ZnMgGe2As4 (space group P2221) | r²SCAN+rVV10 | crystallographic density Dx: 4.75 g/cm^3 | E_hull (compound itself excluded from the hull): 19 meV atom⁻¹ | cohesive energy (E_coh): 3.25 eV/atom
MgSi2C2 (space group R-3m) | HSE06 hybrid DFT | calculated direct band gap: 3.21 eV
In2PdRh (space group P4/mmm) | r²SCAN+rVV10 | crystallographic density Dx: 10.89 g/cm^3 | E_hull (compound itself excluded from the hull): 14 meV atom⁻¹ | cohesive energy (E_coh): 4.43 eV/atom | N(EF): 0.48 per eV per atom
Be2GeN2 (space group Cmc21), (111) face | r2SCAN meta-GGA | E_surf: 1.60 J/m2
AgCu3O2 (space group R-3m), temperature: 600, bands: hse06, carriers: electrons, doping: 19 | perturbation theory (r²SCAN+U) | ε∞ used in AMSET: 6.9
NiAs-type MgSe | HSE06 hybrid DFT | maximum phonon frequency ω_max at Γ (HSE06, no NAC): 373 cm⁻¹ | band strength A of the most intense infrared absorption with the HSE06 hybrid functional: 591 km/mol per formula unit | summed intensity of all IR-active modes per unit volume with the HSE06 hybrid functional: 22.00 km/mol per Å³ | HSE06 IR intensity ratio I_max/ΣI: 65 % | wavenumber of the most intense infrared band calculated with HSE06: 207 cm⁻¹
Pt2SiS6 (space group P-31m) | r²SCAN+rVV10 | crystallographic density Dx: 5.94 g/cm^3 | E_hull (compound itself excluded from the hull): -22 meV atom⁻¹ | cohesive energy (E_coh): 4.52 eV/atom
Ta9As (space group Cmcm) | r²SCAN+rVV10 | incompressibility: 208 GPa